DFT results

- ZnCdSe2O6 [#14]: SevenNet-0 (machine-learned potential) Voigt–Reuss–Hill shear modulus 24.97 GPa, aggregate Young's modulus Y (VRH) 67.17 GPa, ω_max(Γ) of the simulation cell 725.6 cm^-1, enthalpy of mixing ΔH_mix from the Pnma end members CdSeO3 and ZnSeO3 0.169 meV/atom, ν_H 0.345, polycrystalline longitudinal elastic wave velocity v_l 4.408 km s⁻¹
- La2Cl3Br3 [#6]: GGA-PBEsol Voigt–Reuss–Hill shear modulus 17.63 GPa, aggregate Young's modulus Y (VRH) 45.01 GPa